crystal  symmetry  system  method  remark  result
alpha-Al2O3  R-3c, #167  (Va_O + N_O) complex, charge +2, spin 1/2, about C1 symmetry, nucleus: O with 4 Al at 1.86 to 2.03 Å, 2.5 Å from the atom with the most spin  r2SCAN on HSE06 geometries  in a test radical the isotropic part was over 25% off the all-electron value  isotropic hyperfine parameter a for ¹⁷O -11.1 MHz; anisotropic ¹⁷O hyperfine coupling constant b (A∥ = a + 2b) -5.70 MHz
α-quartz SiO2  P3221  Os on Si's site, charge +1, spin 1/2, about C2 symmetry, nucleus: O with 2 Si at 1.60 to 1.63 Å, 3.47 Å from the atom with the most spin, mean of 2 alike  PBEsol on HSE06 geometries  -  isotropic hyperfine parameter a for ¹⁷O -1.06 MHz; anisotropic ¹⁷O hyperfine coupling constant b (A∥ = a + 2b) -0.53 MHz; ¹⁷O quadrupole coupling constant -5.10 MHz; spin-up minus spin-down electron count in the atom's Voronoi cell 0.002 electrons
m-HfO2  -  O_i defect, charge +1, spin 1/2, about C1 symmetry, nucleus: O with 1 O at 1.38 Å and 3 Hf at 2.17 to 2.77 Å, part of the defect and with the most spin  PBEsol on HSE06 geometries  -  isotropic hyperfine parameter a for ¹⁷O -20.4 MHz; anisotropic ¹⁷O hyperfine coupling constant b (A∥ = a + 2b) -82.4 MHz; spin-up minus spin-down electron count in the atom's Voronoi cell 0.451 electrons
cubic In2O3  -  (O_i + H_i) complex, charge 0, spin 1/2, about C1 symmetry, nucleus: O with 2 In at 2.13 to 2.18 Å and 1 O at 2.42 Å, part of the defect and with the most spin  PBEsol on HSE06 geometries  this charge is never the stable one  isotropic hyperfine parameter a for ¹⁷O -23.4 MHz; anisotropic ¹⁷O hyperfine coupling constant b (A∥ = a + 2b) -92.0 MHz; ¹⁷O quadrupole coupling constant -10.2 MHz; spin-up minus spin-down electron count in the atom's Voronoi cell 0.615 electrons
InGaZnO4  P2/m, #10  (Zn_Ga + Al_Ga) complex, Ga and Zn ordered in rows, charge 0, spin 1/2, about Cs symmetry, nucleus: O with 1 Al at 1.88 Å and 3 In at 2.23 to 2.27 Å, 2.6 Å from the atom with the most spin  r2SCAN on HSE06 geometries  in a test radical the isotropic part was over 25% off the all-electron value  isotropic hyperfine parameter a for ¹⁷O -6.29 MHz; anisotropic ¹⁷O hyperfine coupling constant b (A∥ = a + 2b) -9.05 MHz
beta-Ga2O3  -  W_Ga defect, charge +2, spin 1/2, on the Ga site with 6 O at a mean 2.00 Å, about Cs symmetry, nucleus: O with 2 Ga at 1.89 to 2.04 Å and 1 W at 1.93 Å, 1.93 Å from the atom with the most spin, mean of 2 alike  r2SCAN on HSE06 geometries  in a test radical the isotropic part was over 25% off the all-electron value  isotropic hyperfine parameter a for ¹⁷O -2.43 MHz; anisotropic ¹⁷O hyperfine coupling constant b (A∥ = a + 2b) -6.74 MHz
HfZrO4  Pc  Al on Zr's site, polar orthorhombic phase, Hf and Zr in alternate (001) planes, charge +1, spin 1, about C1 symmetry, nucleus: O with 1 Al at 2.03 Å and 2 Hf at 2.17 to 2.32 Å, with the most spin, mean of 2 alike  r2SCAN on HSE06 geometries  a lower, rearranged state exists; in a test radical the isotropic part was over 25% off the all-electron value  isotropic hyperfine parameter a for ¹⁷O -46.1 MHz; anisotropic ¹⁷O hyperfine coupling constant b (A∥ = a + 2b) -56.0 MHz
MgO  -  (Va_Mg + Va_Mg) complex, charge -2, spin 1, about D2h symmetry, nucleus: O with 6 Mg at 2.09 to 2.16 Å, 2.68 Å from the atom with the most spin, mean of 2 alike  DFT-HSE06  -  isotropic hyperfine parameter a for ¹⁷O -9.31 MHz; anisotropic ¹⁷O hyperfine coupling constant b (A∥ = a + 2b) -8.80 MHz; ¹⁷O quadrupole coupling constant -1.93 MHz; quadrupole asymmetry parameter 0.27; spin-up minus spin-down electron count in the atom's Voronoi cell 0.102 electrons; spin-up minus spin-down s occupation in the atom's PAW sphere 0.003 electrons